Compound & Space group & System & Method & Remark & E_surf [J m-2] \\
\hline
Ba4SbBr5 (110) & C2/m & 9.5 Å film & HSE06 & - & 0.25 \\
Hg2Rb4O (110) & C2/m & 12.4 Å film & vdW-DF3-opt2 & doubtful: it includes the strain energy of another functional's geometry & 0.18 \\
Ti5Sb (010) & Cmmm & 13.0 Å film & PET-MAD-S 1.6 (machine-learned potential) & - & 2.26 \\
AlRbS2 (110) & Ama2 & 10.5 Å film & r²SCAN & - & 0.57 \\
HfMgSb (001) & P4/nmm & 22.0 Å film & r²SCAN & - & 0.60 \\
PtSrBa (11-20) & P3m1 & 8.8 Å film & HSE03 & doubtful: it includes the strain energy of another functional's geometry & 0.51 \\
IrW (110) & P4/mmm & 11.7 Å film & r²SCAN & - & 3.67 \\
Zn2AgMg (100) & I-4m2 & 8.2 Å film & HSE06 & doubtful: it includes the strain energy of another functional's geometry & 0.89 \\
Pb6S5Te & P2/m & (110) surface, 11.0 Å film & HSE06 & - & 0.31 \\
PtHfGe (001) & Pnma & 11.5 Å film & mBEEF & doubtful: it includes the strain energy of another functional's geometry & 2.17 \\
Zn3PtSc3Si2 (10-10) & P-62m & 16.9 Å film & r²SCAN & - & 1.63 \\
Y3Sb2S (11-20) & P-3m1 & 12.5 Å film & PBEsol & - & 1.07 \\
In4GeS3 & I4/mmm & (100) surface, 11.2 Å film & HSE06 & doubtful: it includes the strain energy of another functional's geometry & 0.26 \\
Sn2InPdBa (100) & I4mm & 9.7 Å film & LDA & doubtful: it includes the strain energy of another functional's geometry & 0.89 \\
Zn2Hg2MgSe5 (100) & I-4m2 & 8.3 Å film & r²SCAN & - & 0.32 \\
Zn2CdRb2S4 (010) & C2/m & 7.7 Å film & r²SCAN+D4 & - & 0.62 \\
CrP2 (chromium diphosphide) & C2/m & (100) facet, 10.6 Å film & PET-MAD-S 1.6 (machine-learned potential) & - & 1.54 \\
Mn2LaGeSi (100) & I4mm & 4.0 Å film & SevenNet-0 (machine-learned potential) & - & 1.35 \\
TaHf2C2N (11-20) & P3m1 & 6.4 Å film & HSE12s & doubtful: it includes the strain energy of another functional's geometry & 3.49 \\
half-Heusler NiScSb (110) & - & 8.5 Å film & PET-OMat-S (machine-learned potential) & - & 1.33 \\
K2S2O5 & P21/m & (010) surface, 6.1 Å film & r²SCAN & - & 0.30 \\
HfN & P63/mmc & (10-10) surface, 5.4 Å film & r²SCAN+D3(BJ) & doubtful: it includes the strain energy of another functional's geometry & 2.44 \\
RhKRb2Cl6 (11-20) & P-3m1 & 10.5 Å film & vdW-DF-cx & doubtful: it includes the strain energy of another functional's geometry & 0.20 \\
In2Mg2Ca2Ba (11-20) & R-3m & 12.7 Å film & AM05 & doubtful: it includes the strain energy of another functional's geometry & 0.79 \\